Calculated properties

Q: What does GGA-PBEsol give for Ta3In (space group P4/mmm)?
A: The lowest optical phonon frequency at Γ (imaginary shown as negative) is 110.4 1/cm, the ρph(300 K) in the ab plane is 22.25 μΩ·cm, the e-ph resistivity at 300 K (I ∥ c) is 42.82 μΩ·cm, the λep is 0.303 and the electronic mean free path ℓ at 300 K is 6.548 nm.